DFT results

At the r2SCAN level, an O atom (bonded to 1 Ga and 2 Zn; to 2 In and 2 Zn without the defect; 1.72 Å from the defect) at an O vacancy (charge +2; the missing O was bonded to 2 Ga and 1 Zn; nearest metals Ga at 1.9 Å, Zn at 1.9 Å, Ga at 2.0 Å, Zn at 3.2 Å and Zn at 3.3 Å) in a-InGaZnO4 (cooling rate 3 K/ps) (remark: not checked against measurements; a learned potential made the glass; without the cell's charged background, about 0.2 eV higher per unit of positive charge; with the core hole its sign may differ) shows an O 1s binding energy shift without final-state effects, relative to the O average in the defect-free film of -0.28 eV and an initial-state O 1s core-level shift (CLS) from the same atom's binding energy in the pristine structure of -0.20 eV.